DFT results

RPBE//r2SCAN+rVV10 run on Nb(110) with its terrace covered by 0.8 Cl per nm², etch step *Nb + *Cl → NbCl(g) (the Nb is an adatom, and takes Cl from the terrace), 1.23 nm² cell (remark: not checked against measurements; its electronic state is in doubt) finished: energy change of the surface reaction up to the adsorbed products, without desorption = 0.23 eV
optB88-vdW//rev-vdW-DF2 run on the reaction MoH((CH3)3CN)2Cl* + H* → Mo((CH3)3CN)2Cl* + H2* on Mo(110) (remark: the same calculation in rev-vdW-DF2 missed its lab check; a ligand is bound by another atom than usual; probably too high; only an estimate, as no saddle converged; further bonds break past the saddle) finished: E_a relative to separately adsorbed reactants = 1.55 eV
PBE0-D3(BJ) run on gaseous AlF3(PH3) finished: Al-F bond length (central atom to ligand) = 1.652 Å, Al-P bond length (central atom to ligand) = 2.490 Å, central Al atomic charge from intrinsic atomic orbitals = 1.55 e, q(Al) of the central atom from Bader analysis = 2.54 e
RPBE//rev-vdW-DF2 run on the reaction OCH(O)NCHO* → OCHNCHO* + O* on Cu(111) (remark: not checked against measurements) finished: energy of reaction with all species adsorbed separately = -0.68 eV
ωB97M-V/C-PCM//B3LYP-D4 run on cleavage of the Si–N bond of the silicon nitride cluster model Si(NHSiH₃)(NH₂)₂-NHSiH₃ by H₃PO₄ in aqueous solution, 3 further explicit waters, etchant at 1 mol/L, associative path (remark: this method missed its lab check) finished: free energy of the pre-reaction complex with respect to the isolated reactants at 25 °C = -3.4 kJ/mol, G_rel of the 1st TS (forming Si–O bond, 25 °C, zero at separated reactants) = 14.2 kJ/mol, free energy of intermediate 1 (adduct) at 25 °C with respect to the separated reactants = -20.7 kJ/mol, Gibbs energy ΔG at 25 °C of transition state 2 (2 hydrogen transfers) referenced to infinitely separated reactants = 8.6 kJ/mol, Gibbs free energy of the second intermediate (adduct) relative to the separated reactants at 25 °C = -25.2 kJ/mol, ΔG(separated reactants → Si-N cleavage TS3) at 25 °C = -14.0 kJ/mol
RPBE on r2SCAN+rVV10 geometries run on one Ni atom on free-standing graphene with a single C vacancy whose 3 rim atoms are replaced by N (remark: not checked against measurements; leaving the opening costs more) finished: ΔE‡ for passage through the sheet, relative to the landing site = 1.19 eV
r2SCAN+rVV10//rev-vdW-DF2 run on Al(CH₃)Cl on Al/Sc-terminated Al₃Sc(111) (remark: the same calculation in rev-vdW-DF2 missed its lab check) finished: formation energy w.r.t. Al(s) + CH₄(g) + HCl(g) + H₂(g) = -1.75 eV
optB88-vdW//rev-vdW-DF2 run on surface-bound MoBr on silicon-terminated tetragonal MoSi₂(112) (remark: the same calculation in rev-vdW-DF2 missed its lab check) finished: E_form (ref. Mo(s), HBr(g), H₂(g)) = -1.61 eV
HSE06 run on HfZrO4 (space group Pc), interstitial O, polar orthorhombic phase, Hf and Zr in alternate (001) planes, charge +1, spin 1/2, about C1 symmetry, nucleus: O with 2 Zr at 2.13 to 2.32 Å and 2 Hf at 2.15 to 2.23 Å, 2.57 Å from the atom with the most spin (remark: this charge is never the stable one) finished: ¹⁷O isotropic hyperfine coupling constant = -3.59 MHz, ¹⁷O dipolar hyperfine coupling T (A∥ = a_iso + 2T) = -2.63 MHz, e²qQ/h for ¹⁷O = -1.18 MHz, electric field gradient asymmetry parameter = 0.54, N↑ − N↓ in the atom's Voronoi cell = 0.013 electrons, s-orbital spin population in the atom's PAW sphere = 0.001 electrons
r2SCAN+rVV10 run on tetragonal (P42/nmc) ZrO2 with Cd on 9.38% of the cation sites and compensating vacancies on 4.69% of the O sites, stress-free, one quasi-random Zr29Cd3O61 cell (remark: the tetragonal cell is distorted, and is tetragonal only on average) finished: effective coordination number of Cd = 6.3, mean bond distance of Cd to its bonded neighbours = 2.313 Å, effective coordination number of Zr = 6.8, mean bond distance of Zr to its bonded neighbours = 2.152 Å, effective coordination number of O = 3.5, mean bond distance of O to its bonded neighbours = 2.162 Å
HSE06+rVV10 on r2SCAN+rVV10 geometries run on isolated Bi atom on defective free-standing ML InSe (one V_Se, upper face) (remark: the same calculation in r2SCAN+rVV10 missed its lab check; the path crosses beside the opening; may not be converged) finished: penetration transition-state energy vs. free atom = 0.55 eV, energy at the top of the pass-through path measured from the adatom state on the pristine monolayer = 0.88 eV
rev-vdW-DF2 run on acetylacetone in its enol form on bare Ru(0001), coverage 0.99 per nm², intact (remark: the same calculation in r2SCAN+rVV10 missed its lab check) finished: adsorption energy (negative if bound) = -1.73 eV
HSE06-D3(BJ)//r2SCAN+rVV10 run on amorphous HfO₂ with 6.7 OH/nm², reaction O-H* + Hf(OtBu)4 → O-Hf(OtBu)3* + tBuOH (Hf(OtBu)4 = tetrakis(tert-butoxo)hafnium) at a full inhibitor layer of (dimethylamino)trimethylsilane (bound by SiMe3(NMe2) + H* → SiC3H9* + C2H7N; 2.5 per nm²), 1.19 nm² cell (remark: not checked against measurements; a surface atom is drawn up, over an unknown barrier; one patch of a glass that a learned potential made) finished: reaction energy from the separated reactants to the adsorbed products = 0.16 eV, overall reaction energy, separated reactants to separated products = 0.56 eV
HSE06 ΔSCF on r2SCAN+rVV10 geometries run on pristine p(2×2)-reconstructed Si(100) with buckled dimers, O atom (in OS; bonded to S, and to Si of the surface) of reacted SOCl2 (split into OS (on Si) and 2 × Cl (on Si)), coverage 0.85 per nm² (remark: not checked against measurements; other products may be lower) finished: ΔBE(O 1s) vs. O bonded to S in SOCl₂(g) = -2.77 eV
r2SCAN+rVV10 run on α-cristobalite SiO₂(101) surface with 4.9 single silanol groups/nm², reaction O-H* + SiH2(NEt2)2 → O-SiH(NEt2)2* + H2 (first ligand exchange), 1.63 nm² cell (remark: not checked against measurements) finished: reactant E_ad (negative for exothermic adsorption) = -1.01 eV, overall reaction energy ΔE (isolated reactants → isolated products) = -1.86 eV, overall reaction energy at the most favourable site found (isolated reactants → isolated products) = -1.96 eV, net energy change for adsorption plus surface reaction, starting from separated reactants and excluding product desorption = -1.85 eV, energy cost of releasing the product molecule from the surface into the gas phase = -0.01 eV
r2SCAN+rVV10 run on a-Si₂N₂O (NH₂: 1.7 nm⁻², OH: 3.4 nm⁻², NH: 3.4 nm⁻²), reaction N-H* + GeH4 → N-GeH3* + H2, 1.18 nm² cell (remark: its edge-sharing tetrahedra may be unusually reactive; one patch of a glass that a learned potential made; the slab has a lower form) finished: length of the Ge-N bond created by the reaction, measured in the product = 1.85 Å
r2SCAN+rVV10//rev-vdW-DF2 run on an adlayer of atomic F on Si-terminated TaSi2(10-12), 1.53 nm² cell (remark: not checked against measurements; the surface itself rearranges; at best metastable in rev-vdW-DF2; lies above a mixture of thinner and denser layers in rev-vdW-DF2) finished: adlayer formation energy per adsorbate at 13.8/nm², with gas-phase F₂ as the reference state = -4.09 eV
r2SCAN run on zinc-blende BP (space group F-43m), Mg interstitial (Mgᵢ) (remark: a lower state may be missing) finished: unpaired electron count at charge +2 = 0.0, unpaired electron count at charge +1 = 1, local magnetic moment on the Mg atom in charge state +1, within its PAW sphere = 0.01 μB
DD-PBE0 run on N on O's site in amorphous InGaZnO4, at an O site originally bonded to Ga at 2.02 Å, In at 2.11 Å, In at 2.16 Å, In at 2.29 Å (remark: a learned potential made the glass; not checked against measurements, and a related check on crystals missed; a single hole may be bound too weakly; one site in one model) finished: (0/-1) level's depth below the conduction band minimum = 1.55 eV, (0/-1) level relative to the valence band maximum = 2.05 eV
r2SCAN+rVV10 with HSE06 band edges run on indium aluminum arsenide (In₃AlAs₄) (space group P-43m), Hf incorporated on the Al sublattice (Hf_Al), an ordered alloy, with the pure elements as reservoirs (remark: not checked against measurements) finished: formation energy (E_F = E_g/2) = 0.12 eV, favored charge state for the Fermi level at the gap center = 1 e
HSE06 on r2SCAN+rVV10 geometries run on zinc blende AlN with Mg on 12.5% of the cation sites and Hf on 12.5% of the cation sites, stress-free, one quasi-random Al36Mg6Hf6N48 cell (remark: not checked against measurements) finished: valence band offset relative to the wurtzite phase (anion-aligned) = -0.34 eV, CBM relative to wurtzite CBM (aligned at the anions) = -0.34 eV
transition-state theory on r2SCAN+rVV10 run on β-Si3N4(0001) with 6.0 OH and 6.0 NH per nm², reaction N-H* + Ru(EtCp)(NC4H4) → N-Ru(EtCp)* + pyrrole (Ru(EtCp)(NC4H4) = (ethylcyclopentadienyl)(pyrrolyl)ruthenium), 1.50 nm² cell, gas at 10 Pa (remark: this method missed its lab check on sticking probabilities; a higher saddle may lie on the way; other bonds change too; the saddle may be that of another motion; the slab has a lower form; with estimated vibrations) finished: log10 of the net rate per site in s⁻¹ at 150 °C, for this reaction in the absence of competing ones = -9.4, log10 of the net rate per site in s⁻¹ at 250 °C, for this reaction in the absence of competing ones = -6.9, log10 of the net rate per site in s⁻¹ at 350 °C, for this reaction in the absence of competing ones = -5.4, log10 of the net rate per site in s⁻¹ at 450 °C, for this reaction in the absence of competing ones = -4.5
harmonic transition-state theory on rev-vdW-DF2 run on reaction Mo(N(CH3)2)2* → Mo(CH3NCH2)(N(CH3)2)* + H* on Si-terminated Mo3Si(110) (remark: this method missed its lab check on barriers; the barrier may be too low, as DFT didn't follow the whole path) finished: log10 k_fwd (s⁻¹) at 200 °C = 4.3, log10 k_fwd (s⁻¹) at 300 °C = 5.9, log10 k_fwd (s⁻¹) at 400 °C = 7.0, log10 of the reverse reaction rate per site in s⁻¹ at unit coverages and 300 °C = 7.0
PBE0-D3(BJ)//ωB97X-D3(BJ) run on gas-phase dissociative ionization e⁻ + GeF4(thf) → GeF3(thf)⁺ + F + 2 e⁻, thf: tetrahydrofuran (remark: not checked against measurements) finished: minimum energy thermochemically required for the reaction at 0 K = 11.76 eV
scalar-relativistic CCSD(T) run on free pair of neutral scandium and selenium atoms, lowest electronic state found, relative to the separate atoms (remark: not checked against measurements; less sure, as one determinant describes the pair poorly) finished: pair potential V(r) at r = 1.2 Å = 50.15 eV
rev-vdW-DF2//r2SCAN+rVV10 run on HfF₄ in the amorphous phase, reaction Hf* + 4 F* + 3 Hacac(g) → Hf vacancy + HfF(acac)3(g) + 3 HF(g) at a top Hf atom (originally bonded to 6 F), 1.39 nm² cell (remark: r2SCAN+rVV10 missed its lab check on which materials etch; one site of one small amorphous model) finished: overall ΔE per removed atom = 2.24 eV
HSE06 run on 4H-SiC (space group P63mc), interstitial Si, in its lowest form at each charge (remark: a charge isn't stable at this strain; not checked against measurements) finished: formation energy change ΔE_form at the VBM for defect charge -2 and a -1.5% hydrostatic change in cell volume = 466 meV, change in defect formation energy at -2% biaxial strain in the (001) plane for charge state -2, with the Fermi level at the VBM = 989 meV, formation enthalpy change of the defect in charge state -2 with uniaxial loading along [100] to -1% strain, preferred orientation, Fermi energy at the valence-band edge = -54 meV
PBEsol + Boltzmann transport with a constant relaxation time run on lanthanum iron phosphide (LaFe₄P₁₂) (space group Im-3), r2SCAN structure (remark: the same calculation in r2SCAN missed its lab check on Hall coefficients for a constant mean free path) finished: initial slope dρ_H/dB of the ordinary Hall resistivity at 295 K (negative if electron-like) = 10.2 ×10⁻¹⁰ m³/C
B3LYP-D4/C-PCM run on the aqueous cleavage of the Si-Si bond of Si(SiH3)2(OH)-SiH3 (a cluster model of silicon) by HF with acetic acid, 3 further explicit waters, etchant at 1 mol/L, its parts already together, associative path (remark: this method missed its lab check) finished: Gibbs free energy increase at 25 °C between the two points that define the ωB97M-V barrier = 102.4 kJ/mol
ωB97X-D3(BJ) run on post-reaction complex for the gas-phase ligand metathesis Ta(CH₃)₃Cl₂ + AlH₃ → TaH(CH₃)₂Cl₂ + AlH₂(CH₃), singlet finished: distance between the Al and C atoms that become bonded in the reaction = 1.94 Å, Mayer bond order (MBO) of the Al–C bond created during the reaction = 1.12
r2SCAN + Boltzmann transport with a constant mean free path run on platinum indium arsenide (Pt₅InAs) (space group P4/mmm), r2SCAN structure (remark: not checked against measurements) finished: transverse orbital magnetoresistance ratio averaged over three axes for field times mean free path of 100 T nm = 1.6 %, transverse orbital magnetoresistance ratio averaged over three axes for field times mean free path of 1000 T nm = 47 %, longitudinal orbital MR ratio [ρ(B) − ρ(0)]/ρ(0) at Bℓ = 100 T nm, three-axis mean = 0.37 %, longitudinal orbital MR ratio [ρ(B) − ρ(0)]/ρ(0) at Bℓ = 1000 T nm, three-axis mean = 12 %
transition-state theory on rev-vdW-DF2//r2SCAN+rVV10 run on La₂O₃(0001) (hexagonal, hydroxylated, 10.0 OH/nm²), reaction HfCl4 → HfCl3* + Cl*, 1.20 nm² cell, gas at 10 Pa (remark: this method missed its lab check on sticking probabilities; includes a rearrangement of the surface; other bonds change too; the product can fall back, so it assumes a further step that takes 1 s; the slab has a lower form; the surface has many forms, and lower ones may exist) finished: log10 of the net rate per site in s⁻¹ at 150 °C, for this reaction in the absence of competing ones = 3.3, log10 of the net rate per site in s⁻¹ at 250 °C, for this reaction in the absence of competing ones = 2.9, log10 of the net rate per site in s⁻¹ at 350 °C, for this reaction in the absence of competing ones = 2.7, log10 of the net rate per site in s⁻¹ at 450 °C, for this reaction in the absence of competing ones = 2.5